Within optB88-vdW//rev-vdW-DF2, Ru(CH3CH)_ads on ruthenium (10-11) (remark: the same calculation in rev-vdW-DF2 missed its lab check) is found to have an E_f [reference phases: Ru(s), CH4(g), H2(g)] of 1.82 eV. Within HISS, N on O's site in amorphous In-Ga-Zn oxide (In:Ga:Zn = 1:3:2) (at an O site originally bonded to Ga at 1.86 Å, Ga at 1.89 Å, In at 2.19 Å, Fermi level at the conduction band minimum, against ½N2 and ½O2) (remark: a learned potential made the glass; not checked against measurements, and a related check on crystals missed; a single hole may be bound too weakly; one site in one model) is found to have a charged-state formation energy (q = 0) of 5.29 eV. Within rev-vdW-DF2, NH2 adsorbed on the Mo(110) surface precovered with 10.7 × 10^14 F atoms/cm² (supercell area of 1.12 nm²) (remark: this method missed its lab check on clean surfaces; the layer has a lower arrangement that the search missed) is found to have a formation energy relative to NH3(g) and H2(g) of -1.16 eV and a shift in adsorption energy vs. the clean surface (positive if weaker) of 0.08 eV. Within r²SCAN+rVV10//rev-vdW-DF2, SiI adsorbed on Si-terminated MnP-type RhSi(011) (axes b < a < c) (remark: the same calculation in rev-vdW-DF2 missed its lab check; some starts fell apart, so it may be short-lived) is found to have a formation energy relative to SiH4(g), HI(g) and H2(g) of -1.65 eV. interstitial Cl in a non-crystalline In-Ga-Zn mixed oxide (In:Ga:Zn = 4:2:3 by moles of metal) (at a site where it rests at charge -1 as a chloride ion, with Cl bonded to Zn at 2.62 Å, In at 2.67 Å, Zn at 2.76 Å, In at 2.81 Å, In at 2.97 Å, Fermi level at the conduction band minimum, against ½Cl2) was studied in DD-PBE0 (remark: a learned potential made the glass; not checked against measurements; one site in one model), where its charged-state formation energy (q = -1) equals -1.66 eV. substitutional N at the O site in a-InGaZnO with In:Ga:Zn = 1:1:2 (O site, d(O–Ga) = 1.84, 1.88 Å and d(O–Zn) = 1.97 Å in the pristine structure, E_F = E_CBM, chemical potentials from ½N2 and ½O2) was studied in HSE (remark: a learned potential made the glass; not checked against measurements, and a related check on crystals missed; one site in one model; includes a lasting rearrangement of the glass), where its charged-state formation energy (q = +1) equals 4.71 eV. Within DD-PBE0, interstitial O in amorphous InGaZnO4 (at a site where it rests at charge 0 as a peroxide ion, with O bonded to In at 2.16 Å, In at 2.40 Å, and O bonded to Ga at 1.86 Å, In at 2.24 Å, Fermi level at the conduction band minimum, against ½O2) (remark: a learned potential made the glass; not checked against measurements, and a related check on crystals missed; a single hole may be bound too weakly; one site in one model) is found to have a charged-state formation energy (q = -1) of -0.30 eV. Within RPBE//rev-vdW-DF2, Ta(NH2)Cp adsorbed on N-terminated ε-TaN(10-11) (remark: the same calculation in rev-vdW-DF2 missed its lab check) is found to have a formation energy taking Ta(s), CH4(g), NH3(g) and H2(g) as the reference states of 4.52 eV.